a Si vacancy with added 2 H near the interface of nitrided SiO2 on 4H-SiC(11-20), 2.2 Å into the 4H-SiC from interface 1 | HSE06 (remark: one site in one model; a metastable level; the defect moves or rebonds away from this site; includes a wider rearrangement of the stack; this method missed its lab check) | Et − Ev (+2/+1), 4H-SiC 0.93 eV